| formula | symmetry | functional | theoretical energy band gap [eV] |
|---|---|---|---|
| Te8S | C2, monoclinic | r²SCAN+rVV10 | 0.5 |
| Bi2O2ICl2 | P-1, triclinic | HSE06 hybrid DFT | 1.9 |